| Crystal | Symmetry | Functional | E_f [eV atom⁻¹] | lab value |
|---|---|---|---|---|
| rhombohedral Sn2Te3 | R-3, No. 148 | rev-vdW-DF2 | -0.05 | - |
| tetragonal CdLi2O4Ti | I-42m, No. 121 | HSE06 hybrid DFT | -2.29 | - |
| paraelectric LiNbO3 | R-3c | B3LYP | -2.82 | LiNbO3 (hexagonal, R3c): formation enthalpy = -1365.2 kJ/mol, or -2.8299 eV/atom (298 K) |
| monoclinic Ga4O8Ti | C2/m, No. 12 | HSE06 hybrid DFT | -2.25 | - |
| monoclinic Nd3O3Sb | C2/m, No. 12 | r2SCAN+rVV10 | -3.02 | - |
| cubic BaCoCsF6 | F-43m, No. 216 | r2SCAN+U | -3.06 | - |
| 211 MAX phase AlCNb2 | - | r2SCAN meta-GGA | -0.60 | - |
| orthorhombic O2Rb2Sn | P212121, No. 19 | r2SCAN meta-GGA | -1.52 | - |